InN (F-43m), (110) surface, 7.1 Å film by r2SCAN → average nearest-neighbor distance ⟨dNN⟩ 2.109 Å, slab thickness between the outermost nuclei 5.388 Å, minimum nearest-neighbour distance 2.066 Å
orthorhombic chromium manganese selenide (CrMn2Se3) (Immm), (100) surface plane, 3.7 Å film by PBEsol → average nearest-neighbor distance ⟨dNN⟩ 2.470 Å, slab thickness between the outermost nuclei 4.075 Å, minimum nearest-neighbour distance 2.462 Å
rhombohedral BAlSb2 (R3m), (11-20) surface plane, 8.1 Å film by PBE → average nearest-neighbor distance ⟨dNN⟩ 2.375 Å, slab thickness between the outermost nuclei 7.248 Å, minimum nearest-neighbour distance 2.267 Å
orthorhombic titanium tungsten silicide (TiWSi4) (F222), (110) surface plane, 6.1 Å film by PBEsol → average nearest-neighbor distance ⟨dNN⟩ 2.444 Å, slab thickness between the outermost nuclei 5.489 Å, minimum nearest-neighbour distance 2.359 Å
monoclinic calcium metavanadate (CaV2O6) (C2/m), (010) surface plane, 5.5 Å film by PBE → average nearest-neighbor distance ⟨dNN⟩ 1.764 Å, slab thickness between the outermost nuclei 5.327 Å, minimum nearest-neighbour distance 1.645 Å
orthorhombic cobalt copper silicide (CoCuSi2) (Pmn21), (010) surface plane, 15.5 Å film by PBEsol → average nearest-neighbor distance ⟨dNN⟩ 2.286 Å, slab thickness between the outermost nuclei 14.30 Å, minimum nearest-neighbour distance 2.229 Å
rhombohedral Hf-Zr compound HfZr (R-3m), (10-10) surface plane, 6.3 Å film by PBEsol → average nearest-neighbor distance ⟨dNN⟩ 2.963 Å, slab thickness between the outermost nuclei 5.112 Å, minimum nearest-neighbour distance 2.923 Å
hexagonal Mg-Lu compound MgLu (P-6m2), (11-20) surface plane, 9.8 Å film by PBEsol → average nearest-neighbor distance ⟨dNN⟩ 3.210 Å, slab thickness between the outermost nuclei 8.274 Å, minimum nearest-neighbour distance 3.183 Å